Calculated properties

r2SCAN gives an ordered alloy with Zn on 1 of 16 Si sites in Si (space group Fd-3m) (neutral Si15Zn cell of symmetry F-43m, in tension along [111], other stresses relaxed) a true tensile stress (at 1% tensile strain) of 1.35 GPa, a true tensile stress (at 2.5% tensile strain) of 3.07 GPa, a true tensile stress (at 5% tensile strain) of 5.96 GPa, a true tensile stress (at 7.5% tensile strain) of 9.39 GPa, a true tensile stress (at 10% tensile strain) of 12.8 GPa and a true tensile stress (at 12.5% tensile strain) of 15.8 GPa.
r2SCAN predicts that GaAs (space group F-43m) (in tension along [111], other stresses relaxed) has a true tensile stress (at 15% tensile strain) of 13.1 GPa and a true tensile stress (at 17.5% tensile strain) of 12.9 GPa.
PBEsol gives an ordered alloy formed by replacing 1 out of every 8 N atoms with Sb in aluminum nitride (space group P6₃mc, No. 186) (WZ structure, P3m1 Al₈N₇Sb cell, charge state q = 0, tension ∥ [0001], other σij = 0) a true tensile stress (at 1% tensile strain) of 2.98 GPa, a true tensile stress (at 2.5% tensile strain) of 7.29 GPa, a true tensile stress (at 5% tensile strain) of 13.9 GPa, a true tensile stress (at 7.5% tensile strain) of 19.1 GPa, a true tensile stress (at 8.8% tensile strain) of 20.8 GPa and a true tensile stress (at 10% tensile strain) of 21.8 GPa.
PBEsol gives cobalt disilicide (space group Fm3̄m, No. 225) (C1 (fluorite) structure, pulled along [100] with a hydrostatic tensile preload held at 2 GPa, other stresses relaxed, stress and strain net of the preload) (remark: past the first instability in r2SCAN) a true tensile stress (at 30% tensile strain) of 30.0 GPa, a true tensile stress (at 32.5% tensile strain) of 32.1 GPa, a true tensile stress (at 35% tensile strain) of 33.9 GPa, a true tensile stress (at 37.5% tensile strain) of 35.3 GPa, a true tensile stress (at 40% tensile strain) of 36.4 GPa and a true tensile stress (at 42.5% tensile strain) of 37.3 GPa.
r2SCAN predicts that tantalum nitride (space group P6̄m2, No. 187) (WC-type, uniaxial strain perpendicular to (112̄0), lateral lattice parameters fixed) has a true tensile stress (at 18% tensile strain) of 66.9 GPa, a true tensile stress (at 21% tensile strain) of 70.2 GPa, a true tensile stress (at 24% tensile strain) of 72.1 GPa, a true tensile stress (at 27% tensile strain) of 72.5 GPa, a true tensile stress (at 30% tensile strain) of 71.9 GPa and a true tensile stress (at 33% tensile strain) of 70.4 GPa.
r2SCAN predicts that ruthenium aluminide (space group Pm3̄m, No. 221) (stretched along [111], otherwise unconstrained) (remark: run without spin, though a magnetic state lies lower at the highest stress) has a true tensile stress (at 1% tensile strain) of 3.20 GPa, a true tensile stress (at 2.5% tensile strain) of 7.44 GPa, a true tensile stress (at 5% tensile strain) of 13.3 GPa, a true tensile stress (at 7.5% tensile strain) of 17.7 GPa, a true tensile stress (at 10% tensile strain) of 21.0 GPa and a true tensile stress (at 12.5% tensile strain) of 23.1 GPa.
RPBE predicts that ruthenium (space group P6₃/mmc, No. 194) (uniaxial tension along [21̄1̄0] superimposed on a constant hydrostatic tensile stress of 2 GPa, other stress components relaxed, stress and strain relative to the hydrostatic state) has a true tensile stress (at 1% tensile strain) of 4.27 GPa, a true tensile stress (at 2.5% tensile strain) of 9.94 GPa, a true tensile stress (at 5% tensile strain) of 17.7 GPa, a true tensile stress (at 7.5% tensile strain) of 22.9 GPa, a true tensile stress (at 10% tensile strain) of 26.1 GPa and a true tensile stress (at 12.5% tensile strain) of 26.7 GPa.
RPBE gives an ordered alloy formed by replacing 1 out of every 2 Ga atoms with Sc in gallium nitride (space group P6₃mc, No. 186) (wurtzite phase, neutral GaScN₂ cell with P3m1 symmetry, Sc ordered in complete (0001) layers, under uniaxial tensile stress along [0001]) a true tensile stress (at 15% tensile strain) of 21.2 GPa, a true tensile stress (at 17.5% tensile strain) of 21.7 GPa, a true tensile stress (at 18.8% tensile strain) of 21.4 GPa and a true tensile stress (at 20% tensile strain) of 20.7 GPa.